| crystal | functional | remark | barrier height ΦBn [eV] | barrier height ΦBp [eV] | lab value |
|---|---|---|---|---|---|
| F-terminated diamond (110)–ScPd2Ga interface | r²SCAN with HSE06 band edges | this method failed its lab check | 0.33 | 4.97 | - |
| CdTe (001)–YGa interface | r²SCAN with HSE06 band edges | this method failed its lab check | 0.41 | 0.83 | - |
| GaN (000-1)–TiH2 interface | r²SCAN with HSE06 band edges | this method failed its lab check | 0.57 | 2.58 | - |
| ZnO (10-10)–Au interface | r²SCAN with HSE06 band edges | this method failed its lab check | 0.72 | 1.78 | Au on ZnO: Schottky barrier for electrons 0.66 eV (film, N-doped, Zn-polar, grown at 300 C, I-V) |